DFT results

We ran r2SCAN+rVV10 on the sodium cerium selenide Na₅Ce₃Se₈ (R3̄m) and found that its mean Na Bader volume is 9.6 Å^3, its mean Ce Bader volume is 19.9 Å^3 and its mean Se Bader volume is 38.8 Å^3.

When Sc2Zr (C2/m) is calculated with r2SCAN, the mean Sc Bader volume is 17.0 Å^3 and the mean Zr Bader volume is 38.8 Å^3.

When the Pa-Pt-Zn compound PaPt₂Zn (R3̄m) is calculated with r2SCAN, the mean Pa Bader volume is 19.1 Å^3, the mean Pt Bader volume is 21.9 Å^3 and the mean Zn Bader volume is 12.1 Å^3.

When the magnesium silver germanide Mg₃Ag₄Ge (I4/mmm) is calculated with r2SCAN, the mean Mg Bader volume is 6.2 Å^3, the mean Ag Bader volume is 25.5 Å^3 and the mean Ge Bader volume is 21.4 Å^3.

We ran r2SCAN+rVV10 on the rubidium cadmium scandium chloride RbCdScCl₆ (P3̄1c) and found that its mean Rb Bader volume is 28.9 Å^3, its mean Cd Bader volume is 15.8 Å^3, its mean Sc Bader volume is 9.6 Å^3 and its mean Cl Bader volume is 33.3 Å^3.

When La6Rh3Sn (P21/m) is calculated with r2SCAN, the mean La Bader volume is 26.8 Å^3, the mean Rh Bader volume is 33.4 Å^3 and the mean Sn Bader volume is 42.8 Å^3.

When the Ag-Sn compound Ag₃Sn (Pmm2) is calculated with r2SCAN, the mean Ag Bader volume is 18.4 Å^3 and the mean Sn Bader volume is 20.9 Å^3.

We ran r2SCAN on the thallium osmium fluoride Tl₃OsF₈ (P6₃mc) and found that its mean Tl Bader volume is 28.5 Å^3, its mean Os Bader volume is 10.5 Å^3 and its mean F Bader volume is 14.8 Å^3.

We ran r2SCAN+U on the copper cobalt oxide Cu₃Co₉O₁₆ (Cm) and found that its mean Cu Bader volume is 9.6 Å^3, its mean Co Bader volume is 7.9 Å^3 and its mean O Bader volume is 10.3 Å^3.

When the Ni-Al compound Ni₃Al₂ (P4/mmm) is calculated with r2SCAN, the mean Ni Bader volume is 15.4 Å^3 and the mean Al Bader volume is 5.6 Å^3.

We ran r2SCAN+U+rVV10 on MnFeBr4 (C2/m) and found that its mean Mn Bader volume is 12.0 Å^3, its mean Fe Bader volume is 11.9 Å^3 and its mean Br Bader volume is 33.3 Å^3.

We ran r2SCAN+U on the barium cobalt rhenium oxide Ba₄CoRe₂O₁₂ (R3̄m) and found that its mean Ba Bader volume is 21.4 Å^3, its mean Co Bader volume is 9.1 Å^3, its mean Re Bader volume is 8.5 Å^3 and its mean O Bader volume is 12.5 Å^3.

When AgGdP₄O₁₂ (P2₁/c) is calculated with r2SCAN, the mean Ag Bader volume is 19.5 Å^3, the mean Gd Bader volume is 14.2 Å^3, the mean P Bader volume is 2.8 Å^3 and the mean O Bader volume is 15.3 Å^3.

When Mg4NiRh (I422) is calculated with r2SCAN, the mean Mg Bader volume is 7.9 Å^3, the mean Ni Bader volume is 31.3 Å^3 and the mean Rh Bader volume is 42.8 Å^3.

When the molybdenum platinum silicide MoPt₃Si₄ (Pnma) is calculated with r2SCAN, the mean Mo Bader volume is 14.7 Å^3, the mean Pt Bader volume is 19.6 Å^3 and the mean Si Bader volume is 11.2 Å^3.

We ran r2SCAN on YRhCuAu (Pmmm) and found that its mean Y Bader volume is 13.0 Å^3, its mean Rh Bader volume is 19.2 Å^3, its mean Cu Bader volume is 13.9 Å^3 and its mean Au Bader volume is 21.5 Å^3.